| compound | space group | theory | remark | enthalpy of mixing ΔH_mix from the F-43m end members InP and InBi [meV per atom] |
|---|---|---|---|---|
| In8Bi3P5 | I-4m2 | LDA | doubtful: it includes the strain energy of another functional's geometry | 76.95 |
| In4Bi3P | P-43m | HSE06 | doubtful: it includes the strain energy of another functional's geometry | 55.86 |